formula & symmetry & system & method & remark & result \\
\hline
hydroxylated (-111)-oriented monoclinic HfO$_2$ surface with 2.3 × 10¹⁴ terminal and 2.3 × 10¹⁴ bridging OH per cm² & - & band of the O-H stretch of OH bonded to Hf and Mo (one mode per cell) at the reacting site after the step O-MoF5* + H2O → O-MoF4(OH)* + HF (earlier: MoF6 binds at O-H and loses F as HF), A$_{cell}$ = 1.3 nm² & r2SCAN+rVV10 & such values missed their lab check in r2SCAN+rVV10; other bonds also changed, which the equation doesn't show; the product may have lower forms & harmonic wavenumber 3766 cm-1; anharmonic wavenumber (Morse estimate) 3578 cm-1; harmonic wavenumber with D in place of H 2741 cm-1 \\
TiN & Fm-3m & open step along [11-2] on the N-ended (111) surface, unreconstructed, one layer high, from the vicinal (7 11 9) surface with terraces 13.4 Å wide, second lowest-energy edge termination in PBEsol at midway chemical potentials, whose least coordinated atom is N with 2 neighbours, stoichiometric & LDA on rescaled PBEsol geometries & the same calculation in r2SCAN+rVV10 missed its lab check; may include a rearrangement that the flat terrace's cell can't make; the unreconstructed terrace may be unstable against steps & step formation energy per period 1033 meV; step formation energy per length 201.6 meV/Å \\
titanium silicon carbide & P6$_3$/mmc & oxygen interstitial (O$_{i}$), most stable site, O replaces C and kicks it off its lattice site, O bonded to 6 Ti, displaced C off-lattice, O referenced to O$_2$ gas & r2SCAN meta-GGA & not checked against measurements; the lowest interstitial has a host atom off its site, which may take a high barrier to reach & solution energy (without zero-point energy) -2.74 eV; solution energy (with zero-point energy) -2.71 eV \\
(111)-oriented bixbyite Sc$_2$O$_3$ with a clean surface & - & ligand transfer O* + SO2Cl2 → O-SO2Cl* + Cl*, which hands Cl to a top Sc atom (originally bonded to 5 O), A = 1.67 nm² per surface cell & r2SCAN+rVV10 & not checked against measurements; the ligand ends on another atom & activation barrier (from the adsorbed state) 0.52 eV; transition-state energy (relative to the separated reactants) -0.40 eV; reverse barrier 2.90 eV; overall barrier (largest rise from any state to a later one) 0.52 eV \\